Q: What does DFT-LDA give for a sheet of Mg2BrI3 (Pm) (2 layers)?
A: The cleaving energy is 0.17 J/m².

Q: What does DFT-LDA give for a 2D sheet of ZnSn<sub>2</sub>O<sub>3</sub> (Pmn2<sub>1</sub>, #31) (layer count 2)?
A: The cleaving energy is 0.34 J/m².